| formula | method | remark | N-H distance in the transition state (breaking bond) [Å] | magnitude of the transition state's imaginary frequency (rigid slab) [cm-1] | net Bader charge on the adsorbate in the transition state [e] | zero-point correction to the forward barrier [eV] |
|---|---|---|---|---|---|---|
| bond cleavage in Mo(NH₃)Br₂* yielding Mo(NH₂)Br₂* and H* on the Mo/N-terminated (001) facet of β-phase Mo₂N | rev-vdW-DF2 | the barrier may be too low, as DFT didn't follow the whole path | 1.54 | 1054 | -0.55 | -0.21 |